DFT results

| Formula | Space group | System | Functional | Remark | Result |
|---|---|---|---|---|---|
| N_2O≡Si• dangling bond with added Br, near the Si4O5N2/Si(001) interface | - | 4.1 Å into the a-Si4O5N2 from interface 1 | HISS | one site in one model; shallow levels aren't counted; a lower structure may be missing | stable charge state throughout the Si band gap 0.00 e |
| pristine β-Si3N4(0001) | - | surface N atom (bonded to 2 Si, and to Si of the adsorbate; 0.2 Å below the adsorbate-free surface's top heavy atom) beside intact adsorbed Si(OEt)4, surface coverage 0.67 nm⁻² | r2SCAN+rVV10 | the surface is metastable, as it has a lower form; partly dissociated, with a bond stretched by over 18% | shortest N–Si bond length 1.72 Å; maximum N–Si bond length 1.75 Å; N–Si bond length to the adsorbate 1.75 Å |
| hydroxylated (0001) surface of wurtzite ZnO with 5.6 bridging OH groups per nm² | - | surface O atom (bonded to 2 H and Zn; donating an H bond to O; 0.6 Å above the adsorbate-free surface's top heavy atom) beside intact adsorbed CO, surface coverage 0.92 nm⁻² | r2SCAN ΔSCF on r2SCAN+rVV10 geometries | the slab has an unscreened polarization field; a bond of the surface opens | O 1s core-level shift from the substrate line (final-state part only) 1.92 eV |
| Pt(CH2CHCH2)2 adsorbed on Si-terminated PtSi(011) (axes b < a < c) precovered with 15.8 Si per nm² | - | 1.58 nm² cell | RPBE//rev-vdW-DF2 | the same calculation in rev-vdW-DF2 missed its lab check on clean surfaces; the surface itself rearranges; the search may have missed a lower arrangement of the layer; it binds differently on the clean surface | adsorption energy difference from the bare surface (positive if weaker) 0.85 eV |
| α-cristobalite SiO2(101) with 4.9 single silanols per nm² | - | band of the skeletal bend at CH bonded to two C and Hf (the lower in wavenumber of 2 such; 4 modes per cell) at the reacting site before the step O-Hf(C5H5)2Cl* + H2O → O-Hf(C5H5)2(OH)* + HCl (earlier: HfCp2Cl2 binds at O-H and loses Cl as HCl), 1.6 nm² cell | GGA-PBEsol | not checked against measurements | integrated IR absorption intensity per cell, polarised along the surface normal 0.7 km/mol |
| surface reaction N2H4(ads) → 2 NH2(ads) on Mo(321) with 2.4 preadsorbed Cp ligands per nm² | - | in-plane cell area 1.67 nm² | optB88-vdW//rev-vdW-DF2 | not checked against measurements; the layer rearranges into a lower form than its reference; the layer has a lower arrangement that the search missed | reaction energy with each species adsorbed separately -3.20 eV |
| the reaction N2H4* → NH2NH* + H* on Ir(111) precovered with 1.9 hfac per nm² | - | 1.61 nm² cell, hfac: hexafluoroacetylacetonate | harmonic transition-state theory on RPBE//rev-vdW-DF2 | the barrier may be too high, as the path starts above the reactants' lowest state; any barrier to entering the layer is left out | common logarithm of the reaction probability per surface collision from the gas phase at 300 °C, layer blocking not included -4.9 |
| bare a-HfO2 modified by 2:1 Cl-for-O replacement (7.5/nm²) | - | recoil ejection of HfCl3 from the surface, COM kick to HfCl3 along the outward normal, E_recoil = 4.456 eV, 3 Hf-Cl bonds to slab, group's Hf at depth 1.39 Å from topmost atom, A_cell = 1.19 nm², T = 0 K, one run | r2SCAN molecular dynamics | a learned potential made the glass | net potential-energy increase ΔE_p after 266.04 fs 1.58 eV; net potential-energy increase ΔE_p after 317.03 fs 1.80 eV; net potential-energy increase ΔE_p after 377.03 fs 1.80 eV; net potential-energy increase ΔE_p after 437.03 fs 1.98 eV; net potential-energy increase ΔE_p after 497.03 fs 2.21 eV; net potential-energy increase ΔE_p after 560.03 fs 2.30 eV |
| Ge(001)-(2×1):H surface, apart from the reacting sites | - | reaction PH2* + H* → PH* + H2(g) (elimination from an adsorbed fragment; the group's H leaves with the other site's H) at neighbouring atoms of two dimers in one row (Ge-PH2 and Ge-H), A = 2.56 nm² per surface cell | HSE06-D3(BJ)//r2SCAN+rVV10 | not checked against measurements; its electronic state is in doubt; the path's product lies well above the lowest | ΔE_rxn (adsorbed products, before desorption) 2.07 eV; energy needed to release the adsorbed product into the gas phase 0.06 eV |
| bare MgO(100) | - | ligand transfer O* + BF3 → O-BF2* + F*, which hands F to a top Mg atom (originally bonded to 5 O), 1.41 nm² cell | HSE06-D3(BJ)//r2SCAN+rVV10 | not checked against measurements | adsorption energy before reaction (negative if bound) -2.29 eV; E(product) − E(separated reactants) 0.01 eV |
| product complex of the gas-phase protolysis ScCp3 + CH3OH → Sc(CH3O)Cp2 + CpH | - | in the singlet electronic state | ωB97M-V//ωB97X-D3(BJ) | not checked against measurements | 298 K enthalpy referenced to the isolated reactants -82.9 kJ mol⁻¹ |
| cubic aluminium antimonide | F-43m | primary knock-on aluminum atom, 144-atom simulation box at 0 K, one trajectory at recoil energy 11.9 eV, 4 bonded Sb neighbours, knock-on direction tilted approx. 3° from [110] and 38° from the direction towards one of them, Al atom 4.4 Å forward along the recoil axis and 0.2 Å off it | HSE06 on r2SCAN geometries | not checked against measurements | total formation energy of the relaxed residual defects 2.66 eV |
| ZnF2(101) | - | reaction Zn* + 2 F* + Hhfac(g) → Zn vacancy + ZnF(hfac)(g) + HF(g) at a top Zn atom (originally bonded to 5 F), 1.32 nm² cell | r2SCAN+rVV10 | this method missed its lab check on which materials etch | overall reaction energy, normalised to the number of atoms removed 3.20 eV |
| hexagonal lanthanum sesquioxide | - | substitutional Hf impurity at the La site adjacent to the La vacancy (Hf_La–V_La), charge +1, spin 1/2, about C1 symmetry, nucleus: O with 1 O at 1.33 Å and 5 La at 2.75 to 2.95 Å, 1.33 Å from the atom with the most spin | HSE | a lower, rearranged state exists | ¹⁷O A_iso -33.7 MHz; ¹⁷O anisotropic HFCC A_aniso (A∥ = A_iso + 2A_aniso) -68.7 MHz; spin density integrated over the atom's Voronoi cell 0.388 electrons; s-orbital spin population in the atom's PAW sphere 0.006 electrons; N_p↑ − N_p↓ in the atom's PAW sphere 0.318 electrons |
| macedonite (lead(II) titanate) | - | substitutional Ni impurity at the Ti site (Ni_Ti) | r²SCAN | - | minimum Ni–O interatomic distance in charge state +1 1.91 Å; off-center distance of the Ni dopant, charge state +1 0.17 Å |
| the reaction AlCl3* → AlCl2* + Cl* on Al-terminated D023-ZrAl3(110) | - | - | harmonic transition-state theory on rev-vdW-DF2 | this method missed its lab check on barriers | log10 of the rate constant of the forward reaction in s⁻¹ at 200 °C 11.3; log10 of the rate constant of the forward reaction in s⁻¹ at 300 °C 11.6; log10 of the rate constant of the forward reaction in s⁻¹ at 400 °C 11.8; log10 k_b (s⁻¹ per site, unit coverages) at 300 °C 11.0; log10 of the fraction of gas-phase collisions with the surface that lead to reaction at 300 °C 0.0 |